With PBEsol+SOC, we obtain for bismuth at the magnesium position (Bi_{Mg}) (site 2 of 3) in Cd₃Mg₃SSe₅ (Cm, No. 8) (substituted fraction x = 1/9) (remark: doubtful: the moment doesn't fit the electron count, so bands are partly filled on this k-mesh) a total magnetic moment per cell of 0.730 μ_B, a largest atomic spin magnetic moment of 0.239 μ_B and a maximum absolute local orbital moment of 0.104 μ_B.